DFT results

Crystal; Space group; Functional; Result
triclinic Cu₇IrZn₄; No. 2; r²SCAN; "Ir-5d N(EF) per eV per Ir atom 0.69; Cu-3d N(EF) per eV per Cu atom 0.096; Zn-3d N(EF) per eV per Zn atom 0.008"
orthorhombic CaSn; No. 63; r²SCAN; "Ca-3d N(EF) per eV per Ca atom 0.40; Sn-5s N(EF) per eV per Sn atom 0.028; Sn-5p N(EF) per eV per Sn atom 0.31"
orthorhombic As₂LaNi₅; No. 71; r²SCAN; "La-5d N(EF) per eV per La atom 0.40; La-4f N(EF) per eV per La atom 0.077; Ni-3d N(EF) per eV per Ni atom 0.86; As-4s N(EF) per eV per As atom 0.028; As-4p N(EF) per eV per As atom 0.42"
orthorhombic IrTa; No. 51; r²SCAN; "Ta-5d N(EF) per eV per Ta atom 0.87; Ir-5d N(EF) per eV per Ir atom 0.37"
monoclinic CaMg₁₁Zn; No. 12; r²SCAN; "Ca-3d N(EF) per eV per Ca atom 0.77; Zn-3d N(EF) per eV per Zn atom 0.004"
tetragonal GaSn₃Sr₂Zn₄; No. 115; r²SCAN; "Sr-4d N(EF) per eV per Sr atom 0.23; Zn-3d N(EF) per eV per Zn atom 0.010; Ga-4s N(EF) per eV per Ga atom 0.11; Ga-4p N(EF) per eV per Ga atom 0.37; Sn-5s N(EF) per eV per Sn atom 0.027; Sn-5p N(EF) per eV per Sn atom 0.33"
orthorhombic Ag₃GaLa₂; No. 44; r²SCAN; "La-5d N(EF) per eV per La atom 0.98; La-4f N(EF) per eV per La atom 0.12; Ag-4d N(EF) per eV per Ag atom 0.049; Ga-4s N(EF) per eV per Ga atom 0.026; Ga-4p N(EF) per eV per Ga atom 0.70"
tetragonal Ge₃La₂Ni₄Sn; No. 115; r²SCAN; "La-5d N(EF) per eV per La atom 0.72; La-4f N(EF) per eV per La atom 0.088; Ni-3d N(EF) per eV per Ni atom 0.69; Sn-5s N(EF) per eV per Sn atom 0.051; Sn-5p N(EF) per eV per Sn atom 0.29; Ge-4s N(EF) per eV per Ge atom 0.039"
Ca3Zn2; P42/mnm; r²SCAN; "Ca-3d N(EF) per eV per Ca atom 0.49; Zn-3d N(EF) per eV per Zn atom 0.004"
tetragonal Ni₈Ru; No. 139; r²SCAN; "Ni-3d N(EF) per eV per Ni atom 0.73; Ru-4d N(EF) per eV per Ru atom 0.43"
cubic AgCu₄Tm; No. 216; r²SCAN; "Tm-5d N(EF) per eV per Tm atom 1.08; Cu-3d N(EF) per eV per Cu atom 0.18; Ag-4d N(EF) per eV per Ag atom 0.026"
monoclinic F₆GaIn₂; No. 12; r²SCAN; "In-5s N(EF) per eV per In atom 0.12; In-5p N(EF) per eV per In atom 0.081; Ga-4s N(EF) per eV per Ga atom 0.003; Ga-4p N(EF) per eV per Ga atom 0.005; F-2p N(EF) per eV per F atom 0.011"